r²SCAN+rVV10 gives EtSH adsorbed on a free monolayer of MoS2 (not dissociated, surface concentration 0.72E14 cm-2) a shortest nonbonded H···S distance between adsorbate H and surface S of 2.91 Å.